Ca1 Mg8 Sr3 in P3m1
functional: PBE
formation enthalpy: -0.10 eV per atom

cubic PbF2, (111) surface plane, 6.9 Å film
functional: LDA
calculated lowest direct band-gap energy E_dir: 4.481 eV
experiment: bulk PbF2 (CaF2 type, Fm-3m): band gap = 5.0 eV (approximate)